Relaxed structures from a DFT study of P on B's site at the As core of the 30° Shockley partial in BAs (F-43m)

They can include metastable forms and reference structures, such as a clean host or a free molecule. Learned potentials proposed many of the starting structures, and made any amorphous part.

The defect in the dipole's cell (As288B287P), relaxed in r2SCAN:
576
Lattice="18.0959 -16.6167 0.8433 17.1672 16.6167 -0.6945 0 0 13.5337" pbc="T T T"
As 10.562 7.967 -0.262
B 10.59 5.863 -0.223
B 12.541 8.64 -0.164
B 24.262 8.65 -0.212
As 14.54 5.179 -0.106
As 20.405 5.182 -0.09
B 16.494 5.869 -0.087
B 22.342 5.881 -0.137
As 16.472 7.941 -0.101
As 22.323 7.944 -0.147
B 18.427 8.628 -0.098
As 12.548 10.724 -0.145
As 18.431 10.699 -0.077
B 14.525 11.399 -0.084
B 20.384 11.387 -0.098
As 18.52 2.415 -0.014
B 14.602 3.106 -0.047
B 20.451 3.113 -0.043
As 14.569 13.474 -0.017
As 20.412 13.458 -0.045
B 16.542 14.167 0.008
As 16.678 -0.353 0.095
B 12.791 0.323 0.092
B 18.603 0.343 0.072
B 22.655 -2.406 0.224
As 10.879 -0.388 0.156
B 10.935 -2.464 0.256
As 24.707 -5.847 0.379
B 9.047 -5.259 0.394
As 9.032 -3.215 0.382
As 26.686 -3.016 0.422
As 7.094 -5.92 0.497
B 26.681 -5.129 0.472
B 5.195 -2.479 0.605
As 5.289 -0.39 0.739
B 28.706 -2.374 0.775
B 3.37 0.336 0.807
As 34.756 -0.356 0.972
B 32.845 0.352 1.019
As 3.517 2.422 0.999
B 5.516 3.099 1.067
As 5.583 5.185 1.14
As 28.85 -0.295 1.155
B 29.112 3.186 1.295
As 29.137 5.234 1.324
B 7.564 5.871 1.341
B 25.253 5.918 1.443
As 25.241 7.968 1.449
B 9.568 8.664 1.397
As 27.179 2.524 1.487
As 11.589 5.174 1.519
As 23.325 5.198 1.542
As 13.527 7.95 1.547
As 21.44 2.423 1.649
B 11.722 3.1 1.626
B 23.363 3.131 1.584
As 17.48 5.177 1.615
B 13.549 5.873 1.567
B 19.424 5.869 1.602
As 19.403 7.937 1.589
B 15.491 8.634 1.586
B 21.348 8.627 1.558
As 15.499 10.709 1.61
As 21.348 10.69 1.577
B 17.462 11.396 1.626
B 21.536 0.351 1.732
As 15.595 2.411 1.674
B 17.534 3.107 1.666
As 17.501 13.469 1.685
B 19.461 14.162 1.674
B 17.738 -13.473 1.841
As 13.763 -0.363 1.808
As 19.606 -0.348 1.766
As 25.397 -0.293 1.753
B 15.69 0.339 1.774
As 9.865 2.286 1.76
As 15.782 -14.173 1.852
As 17.79 -11.401 1.903
B 19.752 -10.71 1.92
As 19.773 -8.635 1.946
B 15.864 -7.943 1.944
As 15.85 -5.876 1.935
B 17.796 -5.183 1.923
As 17.754 -3.113 1.876
B 13.84 -2.434 1.888
B 19.698 -2.419 1.872
As 8.066 -0.534 1.882
B 9.904 0.27 1.856
B 13.912 -10.697 1.957
As 13.918 -8.635 1.976
B 21.738 -7.947 1.989
As 21.735 -5.868 1.973
B 11.945 -5.206 1.988
B 23.697 -5.17 2.036
As 11.912 -3.14 1.95
As 23.666 -3.09 1.966
B 25.619 -2.357 2.022
As 25.688 -8.641 2.145
B 10.023 -7.97 2.071
As 10.012 -5.917 2.076
B 8.068 -2.534 2.097
As 27.678 -5.85 2.21
B 6.124 -5.243 2.217
B 27.165 0.571 2.173
As 6.138 -3.19 2.259
B 29.665 -5.192 2.379
As 29.704 -3.111 2.451
B 31.708 -2.44 2.526
As 2.39 -0.362 2.49
B 0.466 0.347 2.539
B 6.336 0.317 2.468
As 31.896 -0.355 2.695
As 6.566 2.376 2.742
B 30.022 0.349 2.776
As 30.076 2.452 2.926
B 28.166 5.93 3.034
B 8.598 3.028 3.143
B 26.207 3.291 3.138
As 8.591 5.137 3.064
As 26.207 5.295 3.132
As 10.559 7.955 3.124
B 10.565 5.857 3.164
B 22.347 5.878 3.246
As 22.326 7.941 3.237
B 12.533 8.64 3.222
B 24.269 8.633 3.172
As 12.546 10.725 3.242
As 24.327 2.461 3.279
B 20.458 3.11 3.339
As 14.541 5.178 3.283
As 20.409 5.18 3.293
B 16.494 5.869 3.298
As 16.472 7.941 3.283
B 18.427 8.63 3.285
As 18.433 10.701 3.306
B 14.523 11.401 3.304
B 20.386 11.39 3.287
As 20.419 13.462 3.339
B 24.362 0.37 3.392
As 12.687 2.393 3.361
As 18.525 2.414 3.37
B 14.62 3.105 3.356
As 14.565 13.476 3.373
B 16.539 14.167 3.395
As 18.691 -14.179 3.518
B 20.664 -13.479 3.544
As 16.685 -0.352 3.475
As 22.48 -0.335 3.461
B 12.769 0.32 3.491
B 18.618 0.343 3.451
B 14.842 -13.464 3.571
As 14.876 -11.396 3.626
As 20.726 -11.406 3.609
B 16.825 -10.705 3.606
As 16.839 -8.635 3.63
B 18.793 -7.944 3.634
As 18.783 -5.873 3.623
B 14.867 -5.188 3.627
B 20.737 -5.183 3.644
As 14.826 -3.12 3.584
As 20.695 -3.111 3.589
B 16.763 -2.423 3.556
B 22.642 -2.405 3.611
As 10.843 -0.408 3.582
B 22.705 -10.726 3.671
As 11 -8.64 3.743
As 22.728 -8.64 3.695
B 12.942 -7.946 3.679
As 12.927 -5.884 3.671
B 10.928 -2.47 3.65
B 24.699 -7.946 3.803
As 24.71 -5.85 3.763
B 9.038 -5.24 3.791
As 9.013 -3.184 3.794
As 26.701 -3.03 3.799
As 7.096 -5.927 3.884
B 26.687 -5.136 3.854
B 5.201 -2.464 3.991
B 27.226 0.567 3.997
B 28.734 -2.391 4.136
As 5.307 -0.377 4.123
B 3.389 0.34 4.185
As 34.748 -0.356 4.375
As 28.981 -0.318 4.415
B 32.824 0.35 4.427
As 3.554 2.425 4.368
B 5.562 3.108 4.433
As 5.596 5.186 4.526
B 29.13 3.194 4.642
As 27.211 2.516 4.716
As 29.143 5.239 4.692
B 7.58 5.854 4.7
B 9.566 8.663 4.779
As 9.643 2.342 4.925
As 11.57 5.163 4.893
As 23.322 5.199 4.934
B 25.252 5.92 4.856
As 13.521 7.943 4.928
As 25.241 7.967 4.855
B 21.346 8.625 4.941
As 25.525 -0.278 5.013
As 21.436 2.423 5.041
B 11.613 3.081 4.975
B 23.358 3.133 4.975
As 17.48 5.176 4.999
B 13.535 5.864 4.95
B 19.424 5.868 4.985
As 19.401 7.935 4.972
B 15.487 8.629 4.969
As 15.499 10.704 4.992
As 21.345 10.687 4.961
B 17.462 11.392 5.008
B 21.518 0.351 5.139
As 15.603 2.41 5.064
B 17.539 3.106 5.053
As 17.502 13.466 5.066
B 19.461 14.162 5.055
As 15.778 -14.174 5.241
B 17.737 -13.474 5.228
As 13.767 -0.366 5.191
As 19.596 -0.348 5.166
B 9.795 0.289 5.229
B 15.695 0.339 5.154
As 17.79 -11.402 5.286
B 13.914 -10.693 5.334
B 19.754 -10.709 5.302
As 19.775 -8.634 5.329
B 15.864 -7.942 5.326
As 15.85 -5.876 5.317
B 17.795 -5.183 5.305
As 11.912 -3.144 5.338
As 17.753 -3.114 5.259
As 23.68 -3.079 5.344
B 13.841 -2.436 5.272
B 19.696 -2.42 5.258
As 13.919 -8.633 5.356
B 21.74 -7.945 5.371
As 21.739 -5.865 5.354
B 11.947 -5.21 5.374
B 23.704 -5.163 5.417
B 25.645 -2.344 5.385
As 25.695 -8.661 5.522
B 10.024 -7.974 5.456
As 10.014 -5.924 5.459
B 8.05 -2.535 5.532
As 27.675 -5.851 5.596
B 6.118 -5.247 5.601
As 6.127 -3.195 5.646
B 29.658 -5.187 5.767
As 29.691 -3.101 5.846
B 6.26 0.326 5.843
B 31.688 -2.433 5.917
As 8.066 -0.545 5.91
As 2.396 -0.36 5.862
B 0.483 0.348 5.914
As 31.799 -0.342 6.105
As 6.528 2.385 6.142
B 29.851 0.384 6.195
As 30.025 2.466 6.314
As 8.574 5.135 6.443
B 28.176 5.906 6.414
B 8.559 3.028 6.491
B 26.269 3.118 6.51
As 26.243 5.201 6.507
B 10.553 5.851 6.541
As 10.555 7.949 6.504
B 22.341 5.879 6.631
As 22.322 7.941 6.621
B 12.53 8.635 6.602
B 24.261 8.645 6.556
As 12.546 10.719 6.621
B 24.513 0.382 6.74
As 12.637 2.394 6.707
As 24.35 2.442 6.654
B 14.587 3.103 6.725
B 20.453 3.112 6.725
As 14.534 5.176 6.662
As 20.405 5.18 6.677
B 16.489 5.867 6.681
As 16.469 7.938 6.666
B 18.424 8.627 6.669
As 18.428 10.698 6.69
B 14.522 11.398 6.682
B 20.38 11.386 6.671
As 14.567 13.473 6.748
As 20.407 13.458 6.724
As 22.561 -0.336 6.821
B 18.605 0.342 6.836
As 18.523 2.414 6.755
B 16.539 14.166 6.771
As 18.703 -14.178 6.894
B 20.679 -13.478 6.912
B 16.763 -2.425 6.939
As 10.861 -0.387 6.937
As 16.68 -0.354 6.859
B 12.782 0.323 6.87
B 14.816 -13.47 6.955
As 14.866 -11.398 7.009
As 20.73 -11.405 6.988
B 16.82 -10.707 6.987
B 22.706 -10.722 7.048
As 16.837 -8.635 7.012
B 18.792 -7.943 7.015
As 18.784 -5.871 7.005
B 14.868 -5.193 7.01
B 20.74 -5.18 7.025
As 14.828 -3.125 6.966
As 20.702 -3.106 6.969
B 10.927 -2.466 7.033
B 22.655 -2.405 6.99
As 11.001 -8.658 7.124
As 22.729 -8.638 7.076
B 12.943 -7.956 7.062
As 12.929 -5.893 7.054
As 24.709 -5.851 7.145
B 24.702 -7.95 7.176
B 9.048 -5.275 7.182
B 26.681 -5.129 7.238
As 9.027 -3.238 7.178
As 26.687 -3.016 7.188
As 7.092 -5.927 7.267
B 5.185 -2.47 7.374
B 28.706 -2.374 7.541
As 5.245 -0.372 7.499
B 3.346 0.343 7.582
As 34.754 -0.356 7.73
B 32.843 0.353 7.78
As 3.531 2.429 7.755
B 5.535 3.116 7.816
As 28.851 -0.294 7.921
As 5.585 5.192 7.909
B 29.111 3.185 8.06
As 29.137 5.233 8.088
B 7.571 5.859 8.076
B 25.254 5.913 8.21
As 25.242 7.96 8.215
B 9.564 8.662 8.157
As 9.632 2.346 8.267
As 27.179 2.524 8.253
B 11.602 3.083 8.347
As 11.565 5.164 8.268
As 23.325 5.195 8.309
B 13.532 5.864 8.332
As 13.518 7.943 8.31
B 21.345 8.621 8.325
As 21.341 10.682 8.344
As 15.59 2.41 8.436
As 21.441 2.422 8.416
B 17.531 3.106 8.433
B 23.364 3.129 8.351
As 17.478 5.176 8.381
B 19.422 5.866 8.369
As 19.399 7.933 8.356
B 15.484 8.629 8.352
As 15.494 10.705 8.375
B 17.456 11.392 8.392
B 19.447 14.159 8.439
As 19.606 -0.349 8.531
As 25.397 -0.293 8.52
B 15.699 0.339 8.537
B 21.536 0.351 8.498
As 17.491 13.466 8.45
As 15.779 -14.173 8.612
B 17.732 -13.471 8.596
As 17.755 -3.114 8.642
B 19.699 -2.42 8.638
As 13.78 -0.365 8.565
B 9.848 0.297 8.621
As 17.788 -11.4 8.665
B 13.912 -10.698 8.722
B 19.75 -10.707 8.678
As 13.918 -8.636 8.742
As 19.772 -8.633 8.709
B 15.864 -7.944 8.71
B 21.736 -7.944 8.75
As 15.851 -5.877 8.701
As 21.734 -5.867 8.737
B 17.797 -5.184 8.689
As 11.921 -3.15 8.711
As 23.666 -3.09 8.732
B 13.847 -2.437 8.653
B 10.03 -7.992 8.836
As 10.025 -5.951 8.84
B 11.951 -5.217 8.754
B 23.697 -5.169 8.799
B 25.619 -2.356 8.788
As 25.691 -8.658 8.902
B 8.057 -2.588 8.903
B 27.165 0.571 8.94
As 27.677 -5.853 8.975
B 6.116 -5.258 8.984
As 6.118 -3.207 9.026
B 29.664 -5.193 9.144
As 8.053 -0.569 9.091
As 29.704 -3.112 9.217
As 2.356 -0.362 9.25
B 6.235 0.319 9.203
B 31.707 -2.441 9.292
B 0.443 0.348 9.303
As 31.897 -0.355 9.46
B 30.022 0.349 9.542
As 6.506 2.383 9.509
As 30.076 2.452 9.692
B 8.54 3.039 9.836
As 8.572 5.143 9.815
B 28.169 5.923 9.803
B 26.208 3.289 9.906
As 26.208 5.293 9.899
B 10.554 5.854 9.92
As 10.554 7.953 9.885
B 24.268 8.623 9.939
As 24.328 2.46 10.047
As 14.535 5.177 10.042
B 22.346 5.874 10.013
As 16.469 7.938 10.048
As 22.324 7.935 10.003
B 12.53 8.638 9.987
As 12.543 10.724 10.008
As 12.646 2.395 10.077
As 18.524 2.414 10.134
B 14.593 3.106 10.105
B 20.457 3.109 10.106
As 20.408 5.178 10.059
B 16.49 5.867 10.063
B 18.423 8.626 10.051
As 18.426 10.696 10.073
B 14.52 11.399 10.071
B 20.378 11.382 10.052
As 14.561 13.475 10.14
As 20.4 13.452 10.104
As 16.69 -0.353 10.24
As 22.479 -0.335 10.228
B 12.806 0.324 10.244
B 18.621 0.343 10.218
B 24.362 0.369 10.159
B 16.535 14.166 10.163
As 18.673 -14.177 10.273
B 14.842 -13.464 10.336
B 20.637 -13.472 10.281
As 14.832 -3.123 10.349
B 16.767 -2.424 10.322
As 10.907 -0.399 10.304
As 14.876 -11.396 10.392
As 20.715 -11.4 10.369
B 16.825 -10.705 10.371
B 22.693 -10.713 10.425
As 16.839 -8.635 10.397
B 12.945 -7.95 10.447
B 18.792 -7.944 10.399
As 12.932 -5.89 10.439
As 18.783 -5.873 10.39
B 14.871 -5.19 10.393
B 20.736 -5.183 10.41
As 20.695 -3.111 10.356
B 10.94 -2.481 10.407
B 22.641 -2.405 10.378
As 11.005 -8.65 10.512
As 22.722 -8.632 10.457
As 24.709 -5.848 10.526
As 9.044 -3.271 10.545
B 24.696 -7.944 10.552
As 7.095 -5.941 10.647
B 9.055 -5.3 10.551
B 26.687 -5.136 10.618
As 26.701 -3.03 10.565
B 5.175 -2.481 10.748
B 27.227 0.566 10.764
B 28.734 -2.391 10.903
As 5.216 -0.386 10.859
B 3.327 0.343 10.952
As 34.739 -0.356 11.144
As 3.48 2.429 11.114
B 5.456 3.125 11.136
As 28.983 -0.318 11.182
B 32.819 0.35 11.196
As 5.564 5.198 11.284
B 29.132 3.193 11.411
B 7.554 5.872 11.434
As 27.212 2.515 11.484
As 29.144 5.238 11.462
B 9.565 8.665 11.541
As 9.706 2.306 11.552
As 11.575 5.172 11.647
B 25.252 5.918 11.624
As 25.242 7.964 11.623
B 11.64 3.097 11.738
B 23.357 3.132 11.742
As 23.322 5.198 11.702
B 13.541 5.867 11.715
As 13.523 7.945 11.693
As 19.401 7.935 11.738
B 15.489 8.63 11.736
B 21.347 8.624 11.706
As 21.344 10.686 11.725
As 25.525 -0.278 11.78
As 15.595 2.411 11.818
As 21.435 2.423 11.808
B 17.534 3.107 11.813
As 17.479 5.177 11.763
B 19.424 5.868 11.75
As 15.498 10.704 11.758
B 17.461 11.391 11.775
As 17.499 13.464 11.835
B 19.456 14.159 11.823
As 8.057 -0.563 11.911
As 19.596 -0.348 11.934
B 15.703 0.34 11.92
B 21.517 0.35 11.906
As 15.774 -14.174 12.008
B 17.732 -13.473 11.993
As 17.753 -3.114 12.028
B 13.848 -2.436 12.036
B 19.696 -2.42 12.025
As 13.782 -0.364 11.95
B 9.894 0.269 11.975
As 17.786 -11.401 12.053
B 13.916 -10.694 12.102
B 19.749 -10.708 12.068
As 13.92 -8.634 12.126
As 19.773 -8.633 12.096
B 15.865 -7.943 12.094
B 21.738 -7.943 12.137
As 15.851 -5.876 12.086
As 21.737 -5.863 12.121
B 11.951 -5.214 12.139
B 17.796 -5.184 12.074
As 11.923 -3.146 12.098
As 23.679 -3.078 12.11
B 10.029 -7.986 12.226
As 10.023 -5.943 12.228
B 23.703 -5.163 12.182
B 8.069 -2.568 12.238
B 25.644 -2.344 12.152
As 25.685 -8.641 12.281
As 27.674 -5.849 12.362
B 6.12 -5.25 12.361
As 6.128 -3.196 12.399
B 29.658 -5.187 12.534
As 29.691 -3.101 12.613
As 2.382 -0.363 12.64
B 6.265 0.271 12.552
B 31.688 -2.434 12.685
B 0.473 0.347 12.689
As 6.276 2.323 12.816
As 31.799 -0.342 12.876
B 29.851 0.383 12.964
As 30.027 2.465 13.083
As 8.572 5.296 13.199
B 28.176 5.908 13.185
B 26.269 3.118 13.278
As 26.243 5.202 13.276
As 24.35 2.442 13.422
P 8.502 2.957 13.356
B 24.512 0.382 13.507
As 12.662 2.393 13.474
As 22.56 -0.335 13.589
As 18.691 -14.178 13.666
B 14.819 -13.47 13.726
B 20.66 -13.477 13.685
As 14.827 -3.122 13.735
As 20.702 -3.106 13.737
B 16.762 -2.424 13.707
As 14.867 -11.399 13.778
As 20.72 -11.404 13.758
B 16.821 -10.708 13.757
B 22.696 -10.72 13.818
As 16.838 -8.636 13.781
As 22.724 -8.636 13.845
B 12.942 -7.954 13.831
B 18.793 -7.944 13.784
As 12.928 -5.89 13.824
As 18.784 -5.872 13.773
B 14.867 -5.191 13.778
B 20.74 -5.18 13.794
As 11.001 -8.656 13.898
B 24.697 -7.946 13.945
